First-principles data

cubic Co₄N (tetracobalt nitride) (No. 221) by vdW-DF-cx => frequency of the lowest Γ-point optical mode (negative values denote imaginary frequencies) 130.7 cm^-1
monoclinic KHClI (No. 6) by HSE06 => θD from the mean sound velocity 105.7 K
monoclinic Si (silicon) (No. 11) by r2SCAN (remark: without LO-TO splitting) => ω_max(Γ) 556 cm^-1 [lab value: Si (Fd-3m): highest zone-centre phonon = 520 cm⁻¹ (Raman scattering)]
monoclinic ordered Cd₀.₅Hg₀.₅S (No. 5), (010)-plane biaxial strain: +2.4%, cell clamped out of plane by r2SCAN => strain-induced change in total energy 7.089 meV/atom, average in-plane normal stress (+ tensile, − compressive) 1.925 GPa
PtIrNi2Si2 (P3m1) by AM05 (remark: doubtful: it relaxed to a cell whose proportions differ from the given one's by over 8%) => volume 12.7 Å3/atom
tetragonal Hg₂OTe (No. 122) by SevenNet-l3i5 (machine-learned potential) (remark: doubtful: it relaxed to a cell whose proportions differ from the given one's by over 8%) => C44 6.69 GPa, Poisson's ratio (Voigt–Reuss–Hill average) 0.456, aggregate compressional wave velocity VP 2.776 km s⁻¹, transverse wave speed cT in a polycrystalline solid 0.786 km s⁻¹, θD from the mean sound velocity 90.63 K
Ca2PtAu (Amm2) by LDA => near-Fermi-level density of states (DOS, window half-width ≈ 0.2 eV) 0.363 states/eV per atom, average Fermi velocity 6.157 10⁵ m/s
RuAl2 (Fddd) by HSE06 => frequency of the lowest Γ-point optical mode (negative values denote imaginary frequencies) 134.5 cm^-1
monoclinic AuGeAs (No. 5) by r2SCAN => highest phonon frequency at q = 0 for the cell used in the calculation 262.8 cm^-1
rhombohedral BaLa₂SnO₆ (No. 146) by HSE06 => volume 16.8 Å3/atom
triclinic Sr₂LaRuO₆ (No. 2) by LDA (remark: not the ground state) => magnetic moment 0.30 μB/atom
orthorhombic MgSi (No. 63) by r2SCAN => λ 0.630, electron mean free path (EMFP) at 300 K 7.259 nm
Ba2N2H (C2/c), +1% biaxial strain in the (001) plane by HSE06 => theoretical VBM–CBM gap 0.00 eV
hexagonal Te₂Se (No. 186), uniaxial [11̄00] strain of +3% by rVV10 => volume 31.7 Å3/atom
Cs₂KCuF₆ double perovskite by HSE12 => magnetic moment 0.20 μB/atom
rhombohedral ordered Sc₀.₅Ga₀.₅N (No. 160) by PBEsol => frequency of the lowest Γ-point optical mode (negative values denote imaginary frequencies) 73.47 cm^-1, average high-frequency dielectric constant 6.671, static refractive index n(0) averaged over directions 2.583, birefringence (ne − no) -0.070